Pb2O3 (#167), gap: HSE06, wavelength: 589, thickness: 500
functional: an independent-particle absorption spectrum (r2SCAN, shifted to HSE06's gap)
theoretical height of the onset of absorption above the band gap: 0.30 eV
spread of the onset of absorption between polarisations: 0.07 eV
absorption coefficient at 589 nm: 0.00 per μm
limiting solar efficiency of a film 500 nm thick: 3.5 %
refractive index at 589 nm: 2.43
birefringence at 589 nm: 0.074

SrH2 (Fm-3m), gap: HSE06, wavelength: 589, thickness: 500
functional: an independent-particle absorption spectrum (r2SCAN, shifted to HSE06's gap)
theoretical height of the onset of absorption above the band gap: 2.26 eV
spread of the onset of absorption between polarisations: 0.00 eV
absorption coefficient at 589 nm: 0.00 per μm
limiting solar efficiency of a film 500 nm thick: 0.0 %
refractive index at 589 nm: 1.83
birefringence at 589 nm: 0.000

FeMnO2 (#12), gap: HSE06, wavelength: 589, thickness: 500
functional: an independent-particle absorption spectrum (r2SCAN+U, shifted to HSE06's gap)
theoretical height of the onset of absorption above the band gap: 1.40 eV
spread of the onset of absorption between polarisations: 0.43 eV
absorption coefficient at 589 nm: 0.00 per μm
limiting solar efficiency of a film 500 nm thick: 1.8 %
refractive index at 589 nm: 2.24
birefringence at 589 nm: 0.030

PdBaF6 (#166), gap: HSE06, wavelength: 589, thickness: 500
functional: an independent-particle absorption spectrum (r2SCAN+rVV10, shifted to HSE06's gap)
theoretical height of the onset of absorption above the band gap: 0.28 eV
spread of the onset of absorption between polarisations: 0.02 eV
absorption coefficient at 589 nm: 0.00 per μm
limiting solar efficiency of a film 500 nm thick: 0.0 %
Abbe number: 33.3

vacancy-ordered double perovskite PdCs2I6, gap: HSE06, wavelength: 589, thickness: 500
functional: an independent-particle absorption spectrum (r2SCAN, shifted to HSE06's gap)
theoretical height of the onset of absorption above the band gap: 0.60 eV
spread of the onset of absorption between polarisations: 0.00 eV
absorption coefficient at 589 nm: 45.80 per μm
limiting solar efficiency of a film 500 nm thick: 14.1 %

Mg2SnO4 (P4122), gap: G0W0, wavelength: 589, thickness: 500
functional: an independent-particle absorption spectrum (r2SCAN, shifted to G0W0's gap)
theoretical height of the onset of absorption above the band gap: 0.15 eV
refractive index at 589 nm: 1.74
birefringence at 589 nm: 0.004

SrNaP (#189), gap: HSE06, wavelength: 589, thickness: 500
functional: an independent-particle absorption spectrum (r2SCAN, shifted to HSE06's gap)
theoretical height of the onset of absorption above the band gap: 0.05 eV
refractive index at 589 nm: 3.09
birefringence at 589 nm: 0.163

AgSrTeF (#129), gap: G0W0, wavelength: 450, thickness: 500
functional: an independent-particle absorption spectrum (r2SCAN, shifted to G0W0's gap)
theoretical height of the onset of absorption above the band gap: 0.03 eV
refractive index at 450 nm: 2.75
birefringence at 450 nm: 0.126

Li2SiO3 (#12), gap: HSE06, wavelength: 157, thickness: 500
functional: an independent-particle absorption spectrum (r2SCAN, shifted to HSE06's gap)
theoretical height of the onset of absorption above the band gap: 0.29 eV
spread of the onset of absorption between polarisations: 0.03 eV
absorption coefficient at 157 nm: 0.00 per μm
limiting solar efficiency of a film 500 nm thick: 0.0 %
refractive index at 157 nm: 1.91
birefringence at 157 nm: 0.023
experiment: Li2SiO3 (amorphous): refractive index 1.559 (at 589 nm, glass)

FeSr2H6 (#225), gap: G0W0, wavelength: 589, thickness: 500
functional: an independent-particle absorption spectrum (r2SCAN, shifted to G0W0's gap)
theoretical height of the onset of absorption above the band gap: 0.46 eV
spread of the onset of absorption between polarisations: 0.00 eV

BaSe (#63), gap: G0W0, wavelength: 589, thickness: 500
functional: an independent-particle absorption spectrum (r2SCAN+rVV10, shifted to G0W0's gap)
theoretical height of the onset of absorption above the band gap: 0.23 eV
spread of the onset of absorption between polarisations: 0.45 eV
absorption coefficient at 589 nm: 0.00 per μm
limiting solar efficiency of a film 500 nm thick: 1.6 %
refractive index at 589 nm: 2.35
birefringence at 589 nm: 0.050
experiment: BaSe (Fm-3m): refractive index 2.26 (at 589 nm)

InCl (#63), gap: HSE06, wavelength: 450, thickness: 500
functional: an independent-particle absorption spectrum (r2SCAN+rVV10, shifted to HSE06's gap)
theoretical height of the onset of absorption above the band gap: 0.40 eV
refractive index at 450 nm: 3.11
birefringence at 450 nm: 0.492

enargite-type Cu3PS4, gap: HSE06, wavelength: 589, thickness: 500
functional: an independent-particle absorption spectrum (r2SCAN, shifted to HSE06's gap)
theoretical height of the onset of absorption above the band gap: 0.17 eV
spread of the onset of absorption between polarisations: 0.17 eV
absorption coefficient at 589 nm: 0.00 per μm
limiting solar efficiency of a film 500 nm thick: 13.2 %

K6Mn7Sb3O18 (P-1), gap: HSE06, wavelength: 589, thickness: 500
functional: an independent-particle absorption spectrum (r2SCAN+U, shifted to HSE06's gap)
theoretical height of the onset of absorption above the band gap: 0.00 eV
refractive index at 589 nm: 1.84
birefringence at 589 nm: 0.075

β-BiI (#12), gap: HSE06, wavelength: 589, thickness: 500
functional: an independent-particle absorption spectrum (r2SCAN+D4, shifted to HSE06's gap)
theoretical height of the onset of absorption above the band gap: 0.07 eV
spread of the onset of absorption between polarisations: 0.56 eV
absorption coefficient at 589 nm: 9.60 per μm
limiting solar efficiency of a film 500 nm thick: 28.6 %

spinel In2MgSe4, gap: G0W0, wavelength: 480, thickness: 500
functional: an independent-particle absorption spectrum (r2SCAN+rVV10, shifted to G0W0's gap)
theoretical height of the onset of absorption above the band gap: 0.42 eV
refractive index at 480 nm: 3.00
birefringence at 480 nm: 0.000